Calculated properties

| compound | space group | method | remark | result |
|---|---|---|---|---|
| CuGe | Immm | DFT (r2SCAN) | - | calculated density 7.327 g cm⁻³; avg. NN distance rNN 2.526 angstrom; cell length a 2.635 angstrom; b-axis length 3.696 angstrom; cell parameter along the c axis 12.68 angstrom; mean bond length between the Ge site and its 8 nearest neighbours 2.575 angstrom |
| Mo2MnS2Se4 | P3m1 | rVV10 | not the ground state | calculated density 5.691 g cm⁻³; avg. NN distance rNN 2.487 angstrom; cell length a 3.300 angstrom; cell parameter along the c axis 19.40 angstrom; mean bond length between the Mn site and its 6 nearest neighbours 2.347 angstrom |